[ωB97M-V//r2SCAN+rVV10] hydroxylated wurtzite ZnO(0001), OH_br density = 5.6 nm⁻² (br = bridging), reaction O-H* + Ti(OiPr)4 → O-Ti(OiPr)3* + iPrOH (first ligand exchange), 1.08 nm² supercell (remark: not checked against measurements; the polar slab has an unscreened field): adsorption energy before reaction (negative if bound) = -2.67 eV, reaction energy (from the separated reactants to the separated products) = -1.82 eV, reaction energy (from the separated reactants to the adsorbed products, before desorption) = -2.06 eV, desorption energy of the gaseous product = 0.24 eV
[ωB97M-V/SMD//B3LYP-D4] aqueous OH⁻ attack on the Si-H bond of Si(SiH3)F2-H, a cluster model of silicon, in the presence of N(CH3)4⁺, microsolvated by 3 additional H2O, c(preassociated etchant) = 1 mol/L, competing associative path, not the lowest path found (remark: this method missed its lab check; rough, as a constrained structure stands in for a saddle): Gibbs energy barrier at 25 °C (largest rise from the reactants or any minimum reached first) = 76.3 kJ/mol
[r2SCAN on r2SCAN+rVV10 geometries] HfSiO4 in the amorphous state, reaction Si-O + NH3 → Si-NH2 + H-O of one molecule with one Si-O bond, one scissile bond (1.59 Å, chosen for a low TS), attacked Si center bound to 4 O, leaving-group O to 1 Si and 1 Hf at 117° to the scissile bond (remark: barely checked against measurements; a learned potential made the glass; other bonds change too; probably about 0.2 eV too low, to judge by coupled cluster on molecules; the search is unsure in glasses with a metal; includes the molecule's move from another atom, where it may react more easily; the attacked bond doesn't fully break): activation barrier (from the molecule's lowest state beside the bond) = 1.68 eV
[harmonic transition-state theory on rev-vdW-DF2] elementary step RhH(CO)4* → RhH(CO)3* + CO* on Rh(111) at an O precoverage of 7.9 nm⁻², supercell area of 1.01 nm² (remark: this method missed its lab check on clean surfaces' barriers; a ligand is bound by another atom than usual; the layer rearranges into a higher form than its reference, and a lower one may exist; an adsorbed state may be short-lived; it may split as it lands; the search may have missed a lower arrangement of the layer; no saddle, and the path may rise further; may be too fast, as any rise to the separated fragments isn't counted): log10 of the forward rate constant in s⁻¹ (200 °C) = 11.2, log10 of the forward rate constant in s⁻¹ (300 °C) = 11.6, log10 of the forward rate constant in s⁻¹ (400 °C) = 11.9
[optB88-vdW//rev-vdW-DF2] reaction Nb(CH3)3Cl2* → Nb(CH3)3Cl* + Cl* on Si-terminated NbSi2(10-12) precovered with 6.5 CH3 per nm², supercell area of 1.53 nm² (remark: the same calculation in rev-vdW-DF2 missed its lab check on clean surfaces' barriers; the surface itself rearranges; the barrier may be far too high, as the path may not begin at the reactant's lowest pose; the layer rearranges into a higher form than its reference, and a lower one may exist; may include a further rebuilding of the surface; no saddle was found on the path): energy of the proposed path's top above the adsorbed reactant = 2.02 eV
[LAK on r2SCAN geometries] amorphous indium gallium zinc oxide with an atomic ratio of In:Ga:Zn = 4:1:1, H atom (of a hydroxyl; nearest O at 0.980 and 1.96 Å; its O has Ga at 1.92 Å (which has 5 O), In at 2.08 Å (5 O)) at interstitial H (charge +1; as a hydroxyl; nearest metals Zn at 2.3 Å, Ga at 2.5 Å, In at 2.6 Å, In at 3.4 Å and In at 3.4 Å) (remark: such values missed their lab check, which had only other elements; a learned potential made the glass; includes a lasting rearrangement of the glass): quadrupole coupling C_Q of ²H = 0.243 MHz, field-gradient asymmetry η = 0.09
[r2SCAN] Ga2O3 in the amorphous state, O atom (bonded to 3 Ga at 1.84 to 1.89 Å) (the 4th highest in coupling of 4 such), undefected host, quenched structure no. 5 (remark: such values missed their lab check; a learned potential made the glass): quadrupole coupling C_Q of ¹⁷O = 3.42 MHz, field-gradient asymmetry η = 0.79
[G0W0@ωB97X-D3(BJ)//ωB97X-D3(BJ)] gaseous InH(OH2), name: aquahydridoindium: binding energy of occupied level 1 (counted from the highest, with levels of like energy grouped) = 7.6 eV
[r2SCAN] amorphous indium gallium zinc oxide with an atomic ratio of In:Ga:Zn = 3:1:1, O atom (bonded to 2 In and 2 Zn; 3.47 Å from the defect) at interstitial H (charge +1; as a hydroxyl; nearest metals In at 2.6 Å, In at 2.6 Å, In at 2.6 Å, Ga at 2.7 Å and In at 2.8 Å) (remark: not checked against measurements; a learned potential made the glass; includes a lasting rearrangement of the glass; without the cell's charged background, about 0.2 eV higher per unit of positive charge; with the core hole its sign may differ): initial-state O 1s binding-energy shift (relative to its element's mean in the defect-free film) = 0.07 eV, initial-state O 1s binding-energy shift (relative to the same atom without the defect) = 0.24 eV
[r2SCAN+rVV10 with HSE06 band edges] ordered GeSe0.25S0.75 [P-1, no. 2], point defect Nb(Ge), ordered alloy, 2i site, 3 S neighbors at 2.44 Å on average, most favorable growth conditions for the defect, Δμ_Nb = -2.6 eV, Δμ_Ge = 0 eV relative to the elements (remark: the defect may not keep this charge in a larger cell; not checked against measurements): formation energy with Fermi level at valence band top (charge +3) = 1.97 eV, formation energy with Fermi level at valence band top (charge -3) = 6.70 eV
[r2SCAN-D4/SMD//B3LYP-D4] Si–N bond scission by NH4⁺/HF2⁻ in water for the Si(NHSiH3)(NH2)2-NH2 cluster model of silicon nitride, microsolvated by 3 additional H2O, c(preassociated etchant) = 1 mol/L, competing associative path, not the lowest path found (remark: this method missed its lab check; ωB97M-V's Si-N barriers are far below those from measured etch rates): Gibbs energy barrier at 25 °C (largest rise from the reactants or any minimum reached first) = 29.6 kJ/mol
[rev-vdW-DF2//r2SCAN+rVV10] SiF4 on the bare Y2O3(111) surface, bixbyite structure, associative (non-dissociative) adsorption at 0.52 nm⁻² (remark: not checked against measurements; at best metastable, as a reacted form is lower in r2SCAN+rVV10): adsorption energy (negative if bound) = -2.06 eV